DFT results

tetragonal Sr₂Fe₂OSe₂F₂ (space group I4/mmm), (100) facet, 8.0 Å slab | DFT-PBEsol | density of states within about 0.2 eV of the Fermi level 0.526 states/eV per atom | spin polarisation near the Fermi level -26.66 % | largest spin moment on one atom 3.059 μB
Ta₃Ag₂, (110)-oriented slab, thickness ≈ 7 Å, Cu substituted for the outermost Ag | DFT-HSE06 | density of states within about 0.2 eV of the Fermi level 0.467 states/eV per atom